Simulation summary

A freestanding (001) thin film (t = 1.17 nm) of MoSi2 (molybdenum disilicide) (space group I4/mmm, no. 139) (slab of 9 atomic layers cleaved to leave Si 1.29 Å above the underlying Mo plane on each face, upper face carrying an ordered array of 9.7 H adatoms per nm²) was studied in RPBE on rescaled r²SCAN geometries (remark: not checked against measurements), where its energy of adsorption per hydrogen atom from 1/2 H2, negative when bound, neglecting zero-point vibrations equals -0.44 eV.
Within DFT-r2SCAN, a freestanding (100) thin film (t = 0.61 nm) of Al3Sc (scandium trialuminide) (space group Pm-3m, no. 221) (3-atomic-layer slab, Al termination on both surfaces, ordered H overlayer adsorbed on the upper one at a coverage of 6 atoms/nm²) (remark: not checked against measurements) is found to have an energy of adsorption per hydrogen atom from 1/2 H2, negative when bound, neglecting zero-point vibrations of -0.16 eV.